## HfPtSi (space group Pnma), Sb-for-Si substitution, 1 in every 8 substituted
DFT (r2SCAN) results
substitution energy E_sub: 1.94 eV

## Ga5InS4Se2 (space group Cm)
HSE06+D3 results
average layer-to-layer distance: 8.078 Å

## CaRu2BSnSi (space group P4mm)
BEEF-vdW results
DOS within ~0.4 eV of EF: 0.319 states/eV per atom

## A15 GaNb3 (space group Pm-3n)
HISS results
DOS within ~0.4 eV of EF: 0.971 states/eV per atom

## RuTa3W2 (space group P4/mmm)
DFT (PBEsol) results
DOS within ~0.4 eV of EF: 0.544 states/eV per atom

## AgLaPb(11-20) surface (space group P63mc), t_film = 7.3 Å
DFT (LDA) results
work function Φ: 4.07 eV

## chalcopyrite silver gallium sulfide, Fe-for-Ga substitution, 1 in every 8 substituted
DFT (PBEsol) results
substitution energy E_sub: 1.45 eV

## ClMoO5PRb(100) surface (space group P4/nmm), t_film = 12.9 Å
DFT (LDA) results
ionisation energy: 4.97 eV